DFT results

Compound	Method	200 °C forward rate constant, log10(k/s⁻¹)	300 °C forward rate constant, log10(k/s⁻¹)	400 °C forward rate constant, log10(k/s⁻¹)	Common logarithm of the rate constant of the back reaction in s⁻¹ per site, at 300 °C and unit coverages
the reaction SiI2CH3* → SiICH3* + I* on Si-terminated tetragonal MoSi2(112)	harmonic transition-state theory on RPBE//rev-vdW-DF2	8.3	9.0	9.5	6.4